Task: estimate the SG4 result for tetragonal Ba2OS3Sr2 (I4/mmm, No. 139).
Answer: K0 52 GPa

Task: estimate the PET-OMAD-S (machine-learned potential) result for Nb5V3C3N5 (P3m1).
Answer: K0 293 GPa

Q: What does PET-MAD-S 1.6 (machine-learned potential) give for ScZrCu4Ga2 (P-6m2)?
A: The K0 is 114 GPa.

Task: estimate the PBEsol result for orthorhombic Mn-Pt-Ni compound Mn2Pt6Ni (Fmmm, No. 69) (remark: not the ground state).
Answer: K0 240 GPa